First-principles data

compound, symmetry, system, functional, result
scandium titanium nitride (Sc3TiN4), No. 221, -, G₀W₀@r2SCAN, lifetime of electrons at 2 eV by G0W0 4.0 fs; inelastic mean free path of electrons at 2 eV by G0W0 2.0 nm; inelastic mean free path of electrons at 5 eV by G0W0 0.79 nm; lifetime of holes at 2 eV by G0W0 26.2 fs; inelastic mean free path of holes at 2 eV by G0W0 12.6 nm
LiHf3N4, I4/mmm, -, G₀W₀@r2SCAN, lifetime of electrons at 2 eV by G0W0 6.8 fs; inelastic mean free path of electrons at 2 eV by G0W0 5.8 nm; inelastic mean free path of electrons at 5 eV by G0W0 1.2 nm; lifetime of holes at 2 eV by G0W0 31.2 fs; inelastic mean free path of holes at 2 eV by G0W0 9.6 nm
CsPt2Bi2, I4/mmm, -, G₀W₀@r2SCAN, lifetime of electrons at 2 eV by G0W0 4.1 fs; inelastic mean free path of electrons at 2 eV by G0W0 3.0 nm; inelastic mean free path of electrons at 5 eV by G0W0 1.63 nm; lifetime of holes at 2 eV by G0W0 6.6 fs; inelastic mean free path of holes at 2 eV by G0W0 2.0 nm
MgBi2, Fd-3m, -, G₀W₀@r2SCAN, lifetime of electrons at 2 eV by G0W0 7.0 fs; inelastic mean free path of electrons at 2 eV by G0W0 6.2 nm; inelastic mean free path of electrons at 5 eV by G0W0 1.08 nm; lifetime of holes at 2 eV by G0W0 6.7 fs; inelastic mean free path of holes at 2 eV by G0W0 6.2 nm
niobium sulfide (Nb3S2), No. 62, start: r²SCAN, G₀W₀@r2SCAN, lifetime of electrons at 2 eV by G0W0 6.4 fs; inelastic mean free path of electrons at 2 eV by G0W0 1.7 nm; lifetime of holes at 2 eV by G0W0 5.6 fs; inelastic mean free path of holes at 2 eV by G0W0 1.0 nm; inelastic mean free path of electrons at 5 eV by G0W0 0.5 nm
intermetallic Ba3Ag2, No. 148, -, G₀W₀@r2SCAN, lifetime of electrons at 2 eV by G0W0 2.0 fs; inelastic mean free path of electrons at 2 eV by G0W0 0.5 nm; inelastic mean free path of electrons at 5 eV by G0W0 0.189 nm; lifetime of holes at 2 eV by G0W0 3.6 fs; inelastic mean free path of holes at 2 eV by G0W0 0.6 nm
ordered Hf2In2.5Al0.5, No. 83, -, G₀W₀@r2SCAN, lifetime of electrons at 2 eV by G0W0 8.0 fs; inelastic mean free path of electrons at 2 eV by G0W0 2.9 nm; inelastic mean free path of electrons at 5 eV by G0W0 0.67 nm; lifetime of holes at 2 eV by G0W0 6.3 fs; inelastic mean free path of holes at 2 eV by G0W0 2.6 nm
intermetallic Li3Mg4Ga, No. 166, -, G₀W₀@r2SCAN, lifetime of electrons at 2 eV by G0W0 7.3 fs; inelastic mean free path of electrons at 2 eV by G0W0 6.7 nm; inelastic mean free path of electrons at 5 eV by G0W0 1.6 nm; lifetime of holes at 2 eV by G0W0 5.4 fs; inelastic mean free path of holes at 2 eV by G0W0 3.8 nm
ε-trinickel nitride, -, -, G₀W₀@r2SCAN, lifetime of electrons at 2 eV by G0W0 4.7 fs; inelastic mean free path of electrons at 2 eV by G0W0 1.4 nm; inelastic mean free path of electrons at 5 eV by G0W0 0.6 nm; lifetime of holes at 2 eV by G0W0 1.9 fs; inelastic mean free path of holes at 2 eV by G0W0 0.2 nm
potassium lead selenide (KPb4Se5), No. 87, start: r²SCAN, G₀W₀@r2SCAN, lifetime of electrons at 2 eV by G0W0 16.0 fs; inelastic mean free path of electrons at 2 eV by G0W0 7.1 nm; lifetime of holes at 2 eV by G0W0 1.7 fs; inelastic mean free path of holes at 2 eV by G0W0 0.7 nm; inelastic mean free path of electrons at 5 eV by G0W0 1.29 nm
CrB-type vanadium monoboride, -, -, G₀W₀@r2SCAN, lifetime of electrons at 2 eV by G0W0 8.3 fs; inelastic mean free path of electrons at 2 eV by G0W0 2.1 nm; inelastic mean free path of electrons at 5 eV by G0W0 0.5 nm; lifetime of holes at 2 eV by G0W0 10.2 fs; inelastic mean free path of holes at 2 eV by G0W0 2.51 nm
D022-TiGa3, -, -, G₀W₀@r2SCAN, lifetime of electrons at 2 eV by G0W0 8.1 fs; inelastic mean free path of electrons at 2 eV by G0W0 2.6 nm; inelastic mean free path of electrons at 5 eV by G0W0 1.4 nm; lifetime of holes at 2 eV by G0W0 7.3 fs; inelastic mean free path of holes at 2 eV by G0W0 6.0 nm
strontium copper arsenide (SrCu4As2), No. 166, -, G₀W₀@r2SCAN, lifetime of electrons at 2 eV by G0W0 10.6 fs; inelastic mean free path of electrons at 2 eV by G0W0 6.2 nm; inelastic mean free path of electrons at 5 eV by G0W0 1.9 nm; lifetime of holes at 2 eV by G0W0 9.2 fs; inelastic mean free path of holes at 2 eV by G0W0 2.24 nm
cubic tantalum monocarbide, -, start: r²SCAN, G₀W₀@r2SCAN, lifetime of electrons at 2 eV by G0W0 13.9 fs; inelastic mean free path of electrons at 2 eV by G0W0 12.7 nm; lifetime of holes at 2 eV by G0W0 14.3 fs; inelastic mean free path of holes at 2 eV by G0W0 9.2 nm; inelastic mean free path of electrons at 5 eV by G0W0 2.24 nm
ordered Hf0.5Zr0.5Pt3, No. 194, -, G₀W₀@r2SCAN, lifetime of electrons at 2 eV by G0W0 19.8 fs; inelastic mean free path of electrons at 2 eV by G0W0 4.2 nm; inelastic mean free path of electrons at 5 eV by G0W0 1.1 nm; lifetime of holes at 2 eV by G0W0 14.4 fs; inelastic mean free path of holes at 2 eV by G0W0 4.1 nm
L12 AgAu3, No. 221, -, G₀W₀@r2SCAN, lifetime of electrons at 2 eV by G0W0 16.4 fs; inelastic mean free path of electrons at 2 eV by G0W0 25.2 nm; inelastic mean free path of electrons at 5 eV by G0W0 4.6 nm; lifetime of holes at 2 eV by G0W0 29.3 fs; inelastic mean free path of holes at 2 eV by G0W0 12.3 nm
palladium lead sulfide (Pd3Pb2S2), No. 199, -, G₀W₀@r2SCAN, lifetime of electrons at 2 eV by G0W0 11.6 fs; inelastic mean free path of electrons at 2 eV by G0W0 4.7 nm; inelastic mean free path of electrons at 5 eV by G0W0 1.4 nm; lifetime of holes at 2 eV by G0W0 6.8 fs; inelastic mean free path of holes at 2 eV by G0W0 0.65 nm
intermetallic AcPt3, No. 194, -, G₀W₀@r2SCAN, lifetime of electrons at 2 eV by G0W0 9.2 fs; inelastic mean free path of electrons at 2 eV by G0W0 2.4 nm; inelastic mean free path of electrons at 5 eV by G0W0 0.7 nm; lifetime of holes at 2 eV by G0W0 5.8 fs; inelastic mean free path of holes at 2 eV by G0W0 0.8 nm
NiAs-type rhodium monotelluride, -, -, G₀W₀@r2SCAN, lifetime of electrons at 2 eV by G0W0 4.3 fs; inelastic mean free path of electrons at 2 eV by G0W0 2.6 nm; inelastic mean free path of electrons at 5 eV by G0W0 2.3 nm; lifetime of holes at 2 eV by G0W0 4.6 fs; inelastic mean free path of holes at 2 eV by G0W0 0.97 nm
intermetallic Sr4GaSn3, No. 25, -, G₀W₀@r2SCAN, lifetime of electrons at 2 eV by G0W0 5.4 fs; inelastic mean free path of electrons at 2 eV by G0W0 2.5 nm; inelastic mean free path of electrons at 5 eV by G0W0 0.7 nm; lifetime of holes at 2 eV by G0W0 3.2 fs; inelastic mean free path of holes at 2 eV by G0W0 1.2 nm
intermetallic CaNiGa4, No. 63, -, G₀W₀@r2SCAN, lifetime of electrons at 2 eV by G0W0 12.8 fs; inelastic mean free path of electrons at 2 eV by G0W0 8.7 nm; inelastic mean free path of electrons at 5 eV by G0W0 1.2 nm; lifetime of holes at 2 eV by G0W0 7.2 fs; inelastic mean free path of holes at 2 eV by G0W0 1.2 nm
C14 MoBe2, No. 194, -, G₀W₀@r2SCAN, lifetime of electrons at 2 eV by G0W0 12.6 fs; inelastic mean free path of electrons at 2 eV by G0W0 5.9 nm; inelastic mean free path of electrons at 5 eV by G0W0 1.2 nm; lifetime of holes at 2 eV by G0W0 8.6 fs; inelastic mean free path of holes at 2 eV by G0W0 2.3 nm
intermetallic MoRe3, No. 225, -, G₀W₀@r2SCAN, lifetime of electrons at 2 eV by G0W0 4.3 fs; inelastic mean free path of electrons at 2 eV by G0W0 1.5 nm; inelastic mean free path of electrons at 5 eV by G0W0 1.9 nm; lifetime of holes at 2 eV by G0W0 11.0 fs; inelastic mean free path of holes at 2 eV by G0W0 9.3 nm
Pd4Si, I4/m, -, G₀W₀@r2SCAN, lifetime of electrons at 2 eV by G0W0 7.7 fs; inelastic mean free path of electrons at 2 eV by G0W0 7.1 nm; inelastic mean free path of electrons at 5 eV by G0W0 1.69 nm; lifetime of holes at 2 eV by G0W0 3.6 fs; inelastic mean free path of holes at 2 eV by G0W0 0.6 nm
lutetium platinum silicide (LuPtSi2), No. 63, -, G₀W₀@r2SCAN, lifetime of electrons at 2 eV by G0W0 15.3 fs; inelastic mean free path of electrons at 2 eV by G0W0 7.4 nm; inelastic mean free path of electrons at 5 eV by G0W0 1.2 nm; lifetime of holes at 2 eV by G0W0 10.0 fs; inelastic mean free path of holes at 2 eV by G0W0 6.27 nm
intermetallic Sc2TaCo3, No. 65, start: r²SCAN, G₀W₀@r2SCAN, lifetime of electrons at 2 eV by G0W0 5.8 fs; inelastic mean free path of electrons at 2 eV by G0W0 1.5 nm; lifetime of holes at 2 eV by G0W0 3.2 fs; inelastic mean free path of holes at 2 eV by G0W0 0.4 nm; inelastic mean free path of electrons at 5 eV by G0W0 0.5 nm
Sc3SiS2, No. 71, -, G₀W₀@r2SCAN, lifetime of electrons at 2 eV by G0W0 4.6 fs; inelastic mean free path of electrons at 2 eV by G0W0 1.3 nm; inelastic mean free path of electrons at 5 eV by G0W0 0.5 nm; lifetime of holes at 2 eV by G0W0 8.7 fs; inelastic mean free path of holes at 2 eV by G0W0 2.34 nm
intermetallic MgAu2, No. 62, start: r²SCAN, G₀W₀@r2SCAN, lifetime of electrons at 2 eV by G0W0 13.0 fs; inelastic mean free path of electrons at 2 eV by G0W0 13.3 nm; lifetime of holes at 2 eV by G0W0 12.1 fs; inelastic mean free path of holes at 2 eV by G0W0 9.0 nm; inelastic mean free path of electrons at 5 eV by G0W0 3.31 nm
intermetallic Lu2CoGa8, No. 123, -, G₀W₀@r2SCAN, lifetime of electrons at 2 eV by G0W0 13.2 fs; inelastic mean free path of electrons at 2 eV by G0W0 8.6 nm; inelastic mean free path of electrons at 5 eV by G0W0 1.7 nm; lifetime of holes at 2 eV by G0W0 6.8 fs; inelastic mean free path of holes at 2 eV by G0W0 2.5 nm
Y3TaN4, Cmmm, -, G₀W₀@r2SCAN, lifetime of electrons at 2 eV by G0W0 4.6 fs; inelastic mean free path of electrons at 2 eV by G0W0 2.3 nm; inelastic mean free path of electrons at 5 eV by G0W0 1.0 nm; lifetime of holes at 2 eV by G0W0 6.4 fs; inelastic mean free path of holes at 2 eV by G0W0 3.9 nm
lithium copper germanide (Li2Cu3Ge), No. 166, -, G₀W₀@r2SCAN, lifetime of electrons at 2 eV by G0W0 9.1 fs; inelastic mean free path of electrons at 2 eV by G0W0 7.8 nm; inelastic mean free path of electrons at 5 eV by G0W0 2.2 nm; lifetime of holes at 2 eV by G0W0 13.4 fs; inelastic mean free path of holes at 2 eV by G0W0 4.3 nm
titanium nitride (Ti4N), No. 65, -, G₀W₀@r2SCAN, lifetime of electrons at 2 eV by G0W0 4.2 fs; inelastic mean free path of electrons at 2 eV by G0W0 1.0 nm; inelastic mean free path of electrons at 5 eV by G0W0 0.3 nm; lifetime of holes at 2 eV by G0W0 2.0 fs; inelastic mean free path of holes at 2 eV by G0W0 0.59 nm